{"formula": "MgAgBi", "sg": "R3m", "xc": "r2SCAN+rVV10", "per-atom electron population of the occupied Ag(4d) states": 9.9, "barycentre of the filled part of the Ag 4d band referenced to the Fermi energy [eV]": -5.29, "per-atom electron population of the occupied Bi(6s) states": 1.9, "barycentre of the filled part of the Bi 6s band referenced to the Fermi energy [eV]": -10.92, "per-atom electron population of the occupied Bi(6p) states": 4.0, "barycentre of the filled part of the Bi 6p band referenced to the Fermi energy [eV]": -2.52}
{"formula": "L12 MnNi3", "xc": "r2SCAN", "per-atom electron population of the occupied Mn(3d) states": 5.7, "barycentre of the filled part of the Mn 3d band referenced to the Fermi energy [eV]": -2.48, "per-atom electron population of the occupied Ni(3d) states": 8.8, "barycentre of the filled part of the Ni 3d band referenced to the Fermi energy [eV]": -2.10}
{"formula": "Sr3Pd7Zn2", "sg": "R-3m", "xc": "r2SCAN", "per-atom electron population of the occupied Pd(4d) states": 9.6, "barycentre of the filled part of the Pd 4d band referenced to the Fermi energy [eV]": -2.77, "per-atom electron population of the occupied Zn(3d) states": 10, "barycentre of the filled part of the Zn 3d band referenced to the Fermi energy [eV]": -7.35}
{"formula": "hexagonal Gd2Co7B3", "sg": "No. 191", "xc": "r2SCAN", "per-atom electron population of the occupied B(2p) states": 2.6, "barycentre of the filled part of the B 2p band referenced to the Fermi energy [eV]": -3.99}
{"formula": "monoclinic BaOs(PO4)2", "sg": "No. 12", "xc": "r2SCAN", "per-atom electron population of the occupied O(2p) states": 5.0, "occupied O 2p band center relative to the valence band maximum [eV]": -5.05}
{"formula": "SrZnIn2", "sg": "Cmcm", "xc": "r2SCAN", "per-atom electron population of the occupied Zn(3d) states": 10, "barycentre of the filled part of the Zn 3d band referenced to the Fermi energy [eV]": -7.49, "per-atom electron population of the occupied In(5s) states": 1.3, "barycentre of the filled part of the In 5s band referenced to the Fermi energy [eV]": -5.54, "per-atom electron population of the occupied In(5p) states": 2.7, "barycentre of the filled part of the In 5p band referenced to the Fermi energy [eV]": -2.29}
{"formula": "monoclinic Y5SbS5", "sg": "No. 12", "xc": "r2SCAN+rVV10", "per-atom electron population of the occupied Y(4d) states": 2.0, "per-atom electron population of the occupied Sb(5s) states": 1.4, "barycentre of the filled part of the Sb 5s band referenced to the Fermi energy [eV]": -10.33, "per-atom electron population of the occupied Sb(5p) states": 3.8, "barycentre of the filled part of the Sb 5p band referenced to the Fermi energy [eV]": -3.23, "per-atom electron population of the occupied S(3p) states": 4.7}
{"formula": "ScIrGe", "sg": "P4/nmm", "xc": "r2SCAN", "per-atom electron population of the occupied Ge(4p) states": 3.1, "barycentre of the filled part of the Ge 4p band referenced to the Fermi energy [eV]": -3.61}
{"formula": "monoclinic Fe2Al9", "sg": "No. 14", "xc": "r2SCAN", "per-atom electron population of the occupied Fe(3d) states": 7.2, "barycentre of the filled part of the Fe 3d band referenced to the Fermi energy [eV]": -1.68, "per-atom electron population of the occupied Al(3p) states": 2.1, "barycentre of the filled part of the Al 3p band referenced to the Fermi energy [eV]": -3.98}
{"formula": "Ca2Au", "sg": "C2/m", "xc": "r2SCAN", "per-atom electron population of the occupied Au(5d) states": 9.8, "barycentre of the filled part of the Au 5d band referenced to the Fermi energy [eV]": -4.88}
{"formula": "hexagonal LaHfNi4Al2", "sg": "No. 187", "xc": "r2SCAN", "per-atom electron population of the occupied Ni(3d) states": 8.9, "barycentre of the filled part of the Ni 3d band referenced to the Fermi energy [eV]": -2.10, "per-atom electron population of the occupied Al(3p) states": 2.4, "barycentre of the filled part of the Al 3p band referenced to the Fermi energy [eV]": -3.11}
{"formula": "triclinic CuAl2O4 (copper(II) aluminate)", "sg": "No. 1", "xc": "r2SCAN+U", "per-atom electron population of the occupied Cu(3d) states": 9.2, "occupied Cu 3d band center relative to the valence band maximum [eV]": -3.95, "per-atom electron population of the occupied Al(3p) states": 0.7, "occupied Al 3p band center relative to the valence band maximum [eV]": -5.32, "per-atom electron population of the occupied O(2p) states": 5.2, "occupied O 2p band center relative to the valence band maximum [eV]": -4.21}
{"formula": "orthorhombic BaMn2O4(O2)2", "sg": "No. 70", "xc": "r2SCAN", "per-atom electron population of the occupied Ba(5p) states": 5.9, "occupied Ba 5p band center relative to the valence band maximum [eV]": -10.84, "per-atom electron population of the occupied Mn(3d) states": 4.9, "occupied Mn 3d band center relative to the valence band maximum [eV]": -2.87, "per-atom electron population of the occupied O(2p) states": 4.5, "occupied O 2p band center relative to the valence band maximum [eV]": -3.43}
{"formula": "tetragonal ScCrRu2C", "sg": "No. 123", "xc": "r2SCAN", "per-atom electron population of the occupied C(2p) states": 3.3, "barycentre of the filled part of the C 2p band referenced to the Fermi energy [eV]": -5.10}
{"formula": "tetragonal Ag3Au4Ge", "sg": "No. 139", "xc": "r2SCAN", "per-atom electron population of the occupied Ge(4p) states": 2.9, "barycentre of the filled part of the Ge 4p band referenced to the Fermi energy [eV]": -4.01}
{"formula": "monoclinic Ag2AuZnGa", "sg": "No. 11", "xc": "r2SCAN", "per-atom electron population of the occupied Ga(4s) states": 1.4, "barycentre of the filled part of the Ga 4s band referenced to the Fermi energy [eV]": -6.43, "per-atom electron population of the occupied Ga(4p) states": 2.6, "barycentre of the filled part of the Ga 4p band referenced to the Fermi energy [eV]": -4.13}
{"formula": "monoclinic C19H16O2", "sg": "No. 4", "xc": "r2SCAN+rVV10", "per-atom electron population of the occupied C(2p) states": 2.8, "occupied C 2p band center relative to the valence band maximum [eV]": -4.71, "per-atom electron population of the occupied H(1s) states": 0.7, "occupied H 1s band center relative to the valence band maximum [eV]": -5.61, "per-atom electron population of the occupied O(2p) states": 4.5, "occupied O 2p band center relative to the valence band maximum [eV]": -3.79}
{"formula": "tetragonal LaRhCN", "sg": "No. 129", "xc": "r2SCAN", "per-atom electron population of the occupied La(5d) states": 1.8, "barycentre of the filled part of the La 5d band referenced to the Fermi energy [eV]": -3.62, "per-atom electron population of the occupied La(4f) states": 0.2, "barycentre of the filled part of the La 4f band referenced to the Fermi energy [eV]": -2.77, "per-atom electron population of the occupied Rh(4d) states": 8.1, "barycentre of the filled part of the Rh 4d band referenced to the Fermi energy [eV]": -3.31}
{"formula": "RbTlCuI3", "sg": "Cmcm", "xc": "r2SCAN+rVV10", "per-atom electron population of the occupied Rb(4p) states": 6.0, "occupied Rb 4p band center relative to the valence band maximum [eV]": -10.91, "per-atom electron population of the occupied Tl(6s) states": 2.0, "occupied Tl 6s band center relative to the valence band maximum [eV]": -4.44, "per-atom electron population of the occupied Tl(6p) states": 1.0, "per-atom electron population of the occupied Cu(3d) states": 9.9}
{"formula": "triclinic C18H18Cl2F4N2Pd", "sg": "No. 2", "xc": "r2SCAN+rVV10", "per-atom electron population of the occupied C(2p) states": 2.7, "occupied C 2p band center relative to the valence band maximum [eV]": -5.25, "per-atom electron population of the occupied Cl(3p) states": 5.6, "occupied Cl 3p band center relative to the valence band maximum [eV]": -1.64, "per-atom electron population of the occupied F(2p) states": 5.3, "occupied F 2p band center relative to the valence band maximum [eV]": -6.19}
{"formula": "triclinic Ca3Si3O8(OH)2", "sg": "No. 2", "xc": "r2SCAN", "per-atom electron population of the occupied H(1s) states": 0.4, "occupied H 1s band center relative to the valence band maximum [eV]": -6.68, "per-atom electron population of the occupied Si(3p) states": 0.9, "occupied Si 3p band center relative to the valence band maximum [eV]": -4.03, "per-atom electron population of the occupied O(2p) states": 5.2, "occupied O 2p band center relative to the valence band maximum [eV]": -2.40}
{"formula": "Nb2NiRuSn2", "sg": "I-42d", "xc": "r2SCAN", "per-atom electron population of the occupied Sn(5s) states": 1.3, "occupied Sn 5s band center relative to the valence band maximum [eV]": -7.95, "per-atom electron population of the occupied Sn(5p) states": 2.9, "occupied Sn 5p band center relative to the valence band maximum [eV]": -2.88}
{"formula": "hexagonal PrAuSn", "sg": "No. 194", "xc": "r2SCAN", "per-atom electron population of the occupied Pr(5d) states": 2.1, "barycentre of the filled part of the Pr 5d band referenced to the Fermi energy [eV]": -2.55, "per-atom electron population of the occupied Au(5d) states": 9.6, "barycentre of the filled part of the Au 5d band referenced to the Fermi energy [eV]": -5.13, "per-atom electron population of the occupied Sn(5s) states": 1.4, "barycentre of the filled part of the Sn 5s band referenced to the Fermi energy [eV]": -7.90}
{"formula": "orthorhombic SrLaO2Br", "sg": "No. 63", "xc": "r2SCAN", "per-atom electron population of the occupied La(5d) states": 1.3, "occupied La 5d band center relative to the valence band maximum [eV]": -1.63, "per-atom electron population of the occupied La(4f) states": 0.2, "occupied La 4f band center relative to the valence band maximum [eV]": -0.80, "per-atom electron population of the occupied O(2p) states": 4.9, "occupied O 2p band center relative to the valence band maximum [eV]": -1.01}